{"formula": "Pt(111) (clean surface)", "case": "reaction Ru(EtCp)(NC4H4) → Ru(NC4H4)* + EtCp* (Ru(EtCp)(NC4H4) = (ethylcyclopentadienyl)(pyrrolyl)ruthenium), 1.07 nm² of surface per supercell", "xc": "r²SCAN+rVV10", "remark": "this method missed its lab check on barriers; a lower, reacted state exists; crowded by its periodic images; its electronic state is in doubt", "ΔE‡ (from the adsorbed state) [eV]": 0.93}
{"formula": "methylated amorphous SiO2 (a model of SiOCH), with 2.8 Si-CH3 and 1.4 OH per nm²", "case": "reaction O-H* + Ir(MeCp)(chd) → O-Ir(MeCp)(chd·H)* (Ir(MeCp)(chd) = (1,3-cyclohexadiene)(methylcyclopentadienyl)iridium), 1.45 nm² cell", "xc": "r²SCAN+rVV10", "remark": "this method missed its lab check on barriers; one patch of a glass that a learned potential made; the slab may have a lower form", "ΔE‡ (from the adsorbed state) [eV]": 1.40, "transition-state energy relative to the separated reactants [eV]": 0.59}
{"formula": "Si(100)-(2×1), with one H on each dimer atom", "case": "reaction Si-H* + SnCl4 → Si-SnCl3* + HCl, 1.18 nm² cell", "xc": "rev-vdW-DF2//r²SCAN+rVV10", "remark": "r2SCAN+rVV10 missed its lab check on barriers; an approximate top, which may be no true saddle", "ΔE‡ (from the adsorbed state) [eV]": 1.05, "transition-state energy relative to the separated reactants [eV]": 0.69}
{"formula": "W(110) (clean surface)", "case": "reaction C11H19O2* + H2 → Hthd + H* at a full inhibitor layer of 2,2,6,6-tetramethyl-3,5-heptanedione (enol) (bound by Hthd → C11H19O2* + ½ H2; 1.3 per nm²), 1.48 nm² of surface per supercell", "xc": "r²SCAN+rVV10", "remark": "this method missed its lab check on layers' densities and losses", "ΔE‡ (from the adsorbed state) [eV]": 0.60, "transition-state energy relative to the separated reactants [eV]": 0.50, "largest step barrier relative to a minimum on the path [eV]": 1.98, "reaction energy with the products still adsorbed, referenced to the separated reactants [eV]": 0.06, "reaction energy from the separated reactants to the separated products [eV]": 2.91, "energy required to desorb the gaseous product [eV]": 2.84}
{"formula": "non-crystalline RuO2 skin on Ru(0001) carrying 3.8 OH groups per nm² (native oxide of ruthenium, modelled)", "case": "reaction C5H7O2* + H* → Hacac at a full inhibitor layer of acetylacetone (enol) (bound by Hacac + OH* → C5H7O2* + H2O; 2.5 per nm²), 1.57 nm² of surface per supercell", "xc": "r²SCAN+rVV10", "remark": "this method missed its lab check on layers' densities and losses; a higher saddle may lie on the way; a structure isn't fully relaxed; its electronic state is in doubt; one patch of a glass that a learned potential made; other bonds change too", "activation barrier [eV]": 2.30}
{"formula": "amorphous Si3N4 with 4.3×10¹⁴ cm⁻² NH2 and 4.3×10¹⁴ cm⁻² NH", "case": "reaction Mo(C6H6)2 → Mo(C6H6)* + C6H6 at a full inhibitor layer of acetylacetone (enol) (bound by Hacac + NH2* → C5H7O2* + NH3; 3.4 per nm²), less one molecule per cell,, 1.16 nm² of surface per supercell", "xc": "r²SCAN+rVV10", "remark": "not checked against measurements; an unconfirmed saddle; its edge-sharing tetrahedra may be unusually reactive; one patch of a glass that a learned potential made; the slab has a lower form", "ΔE‡ (from the adsorbed state) [eV]": 2.45}
{"formula": "amorphous HfO2 with 6.7 OH per nm², carrying the product of O-H* + Ru(C6H6)(chd) → O-Ru(C6H6)(chd·H)*", "case": "reaction Ru(C6H6)(chd·H)* + H2 → RuH(C6H6)(chd·H)* + H* (with that H on an atom that held the fragment), 1.19 nm² cell", "xc": "rev-vdW-DF2//r²SCAN+rVV10", "remark": "not checked against measurements; a barrierless path may exist; a lower path may exist; one patch of a glass that a learned potential made", "ΔE‡ (from the adsorbed state) [eV]": 1.83, "transition-state energy relative to the separated reactants [eV]": 1.69}
{"formula": "Ru(0001) (clean surface)", "case": "reaction C3H4F3S* → C3H3F3 + SH* at a full inhibitor layer of CF3C2H4SH (bound by CF3C2H4SH → C3H4SF3* + ½ H2; 5.7 per nm²), 1.57 nm² of surface per supercell", "xc": "optB88-vdW//r²SCAN+rVV10", "remark": "r2SCAN+rVV10 missed its lab check on layers' densities and losses", "activation barrier [eV]": 1.94, "ΔEr (products adsorbed on the surface) [eV]": 1.31, "reaction energy after desorption of the gaseous product [eV]": 1.73, "energy required to desorb the gaseous product [eV]": 0.42}
{"formula": "Mo(110) (clean surface)", "case": "reaction CoCp(CO)2 → C7H4CoO2* + H* (by C-H scission; CoCp(CO)2 = dicarbonyl(cyclopentadienyl)cobalt), 1.12 nm² of surface per supercell", "xc": "RPBE//r²SCAN+rVV10", "remark": "r2SCAN+rVV10 missed its lab check on barriers; a structure isn't fully relaxed; the adsorbed molecule has a nearly broken bond", "ΔE‡ (from the adsorbed state) [eV]": 0.61}
{"formula": "amorphous InGaZnO4 with 6.9 OH per nm²", "case": "reaction Ru(dmbd)(CO)3 → Ru(dmbd)(CO)2* + CO (Ru(dmbd)(CO)3 = tricarbonyl(2,3-dimethylbutadiene)ruthenium), 1.16 nm² cell", "xc": "HSE06-D3(BJ)//r²SCAN+rVV10", "remark": "r2SCAN+rVV10 missed its lab check on barriers; one patch of a glass that a learned potential made; the slab has a lower form", "ΔE‡ (from the adsorbed state) [eV]": 1.66, "transition-state energy relative to the separated reactants [eV]": 0.70}
{"formula": "bare Cu(110)", "case": "reaction Ru(tmm)(CO)3 → C7H5O3Ru* + H* (by C-H scission; Ru(tmm)(CO)3 = tricarbonyl(trimethylenemethane)ruthenium), 1.08 nm² cell", "xc": "rev-vdW-DF2//r²SCAN+rVV10", "remark": "r2SCAN+rVV10 missed its lab check on barriers; a higher saddle may lie on the way; the adsorbed molecule has a nearly broken bond", "ΔE‡ (from the adsorbed state) [eV]": 1.11}
{"formula": "germanium (100) surface, 2×1 dimer reconstruction, with one hydrogen atom on each dimer atom", "case": "reaction AsH3 → AsH2* + H*, 1.28 nm² of surface per supercell", "xc": "rev-vdW-DF2//r²SCAN+rVV10", "remark": "r2SCAN+rVV10 missed its lab check on barriers", "ΔE‡ (from the adsorbed state) [eV]": 1.83, "transition-state energy relative to the separated reactants [eV]": 1.64}